First-principles data

At the GGA-PBEsol level, the (001) facet of orthorhombic In1 Po1 Rb1 (Cmcm) (thickness t = 5.5 Å) shows an electron affinity of 2.5 eV.
According to r²SCAN, an oxygen-for-nitrogen substitution in tetragonal C1 Hf4 N1 (I4_1md) (1 of 6 replaced) has a substitution energy of -1.5 eV.
At the HISS level, a neutral niobium-on-titanium antisite (site 2 of 3) in monoclinic C6 Nb1 Ti5 (P2/m) (supercell of 24 atoms) shows a density of states within about 0.4 eV of the Fermi level of 0.164 states/eV per atom.
At the MS-PBEl level, trigonal Cl1 Hf2 Pd2 Te7 (P-3m1) (middle pair) (remark: doubtful: it includes the strain energy of another functional's geometry) shows an interaction energy of the pair (negative for attraction) of 1.202 eV.
At the PBEsol+DMFT level, a neutral cobalt-on-iron antisite in tetragonal Co2 Fe1 Ga4 (I4/mmm) (supercell of 28 atoms) shows a largest lasting moment of a d shell in the paramagnet of 0.516 μB and a largest instantaneous moment of a d shell of 1.796 μB.
According to GGA-PBEsol, a neutral H interstitial in WRuNi2 (P4/mmm) (32-atom cell) has a density of states within about 0.4 eV of the Fermi level of 0.734 states/eV per atom.
According to GGA-PBEsol, O substituting for N (next to 2 Ga and 2 In) in In2GaAlN4 (Amm2) (12.5% O) has a calculated gap between filled and empty levels of 0.000 eV.
According to HSE, the (010) surface of Ag5Cu (Amm2) (8.4 Å film) has a work function of 4.1 eV.
According to r²SCAN, orthorhombic Ga4 Pd1 Sr1 (Cmcm) has an elastic Debye temperature of 279.6 K.
According to HISS, the (010) facet of orthorhombic Fe1 Nb8 (Fmmm) (thickness t = 19.4 Å) has a work function of 3.9 eV.
At the vdW-DF3-opt2 level, a 2D slab of rhombohedral Al1 P1 Se3 (R3) (4 monolayers) (remark: doubtful) shows an electron affinity of 4.2 eV.
According to r2SCAN+SOC, Al substituting for Ga (12-fold site) in CaPtGa5 (P4/mmm) (1 in 20) has a substitution energy of 0.1 eV.
At the r²SCAN level, a neutral Zn interstitial in Hf2Au8Zn (C2/m) (33-atom cell) shows a largest shift of a host atom of 0.516 Å.
According to LDA, the (11-20) facet of trigonal Bi2 Ca1 O6 (P-31m) (thickness t = 8.3 Å) has an ionization potential of 7.4 eV.
According to HISS, the (010) facet of orthorhombic Rh3 V2 (Immm) (thickness t = 7.1 Å) has a density of states within about 0.2 eV of the Fermi level of 0.492 states/eV per atom.
At the GGA-PBEsol level, monoclinic B1 Br3 Cl2 Sc4 (C2/m) shows a formation energy of -1.6 eV/atom.